Computed values

At the DFT-r2SCAN level, LiGe2P3 [Imm2] shows a harmonic mean of the directional hole effective masses of 0.636 mₑ, a GH of 34.52 GPa, an E_VRH of 86.87 GPa, a Poisson's ratio νH in the Hill approximation of 0.258 and a polycrystalline longitudinal sound velocity of 5.641 km s⁻¹. At the EAM (force field) level, A15 Ta3Au [Pm-3n] (+1.2% uniaxial strain along [110]) shows a strain energy per atom of 0.975 meV/atom and a longitudinal stress in uniaxial tension (+) or compression (−) of 1.394 GPa. At the PET-OMat-S (machine-learned potential) level, Cd2InVAs4 [I-4] shows an E_f of -0.05 eV atom⁻¹. At the DFT-PBEsol level, Ga₄Ag₂YCa [Amm2, No. 38] shows an E_f of -0.48 eV atom⁻¹. At the DFT-r2SCAN level, AlNi₂Mn [P4/mmm, No. 123] shows a bulk elastic modulus of 167 GPa. At the PET-OMat-S (machine-learned potential) level, In₆P₃AsSb₂ [P3m1, No. 156] (+2% uniaxial strain along [0001], other dimensions held) shows a strain energy per atom of 3.145 meV/atom and a longitudinal stress in uniaxial tension (+) or compression (−) of 1.690 GPa. According to HLE16, Hg₃PbS₂Se₂ [Fmm2, No. 42] has a calculated band gap Eg of 1.34 eV. According to DFT-PBEsol, ZnSc₂GdN [P4/mmm, No. 123] (at 2.5 GPa) has a lattice parameter a of 4.348 angstrom, a cell length c of 4.696 angstrom, a crystal density of 6.109 g cm⁻³, an average distance from each atom to its closest neighbor of 2.389 angstrom, a shortest Sc nearest-neighbour distance of 2.174 angstrom and a first-shell Sc bond distance (max.) of 2.174 angstrom. At the LDA+SOC level, IrFe₃Sc₂ [R3̄m, No. 166] (spins up-up-down) shows a total magnetic moment per atom of 0.10 Bohr magnetons per atom. According to DFT-r2SCAN, AlGa₂NAs₂ [P3̄m1, No. 164] has a crystal density of 5.928 g cm⁻³, an average distance from each atom to its closest neighbor of 2.421 angstrom, a lattice parameter a of 3.434 angstrom, a cell length c of 9.058 angstrom and a mean Ga-site bond distance (CN = 3) of 2.291 angstrom. At the PET-OMat-S (machine-learned potential) level, ordered Ba₀.₅Sr₀.₅Nb₂O₆ [P2/m, No. 10] (+2.4% biaxial strain in the (100) plane) shows a strain energy per atom of 7.936 meV/atom and a mean in-plane stress σ∥ (positive = tensile) of 3.641 GPa. At the WC level, Cu5Ir [P4/mmm] shows a calculated band gap Eg of 0.00 eV.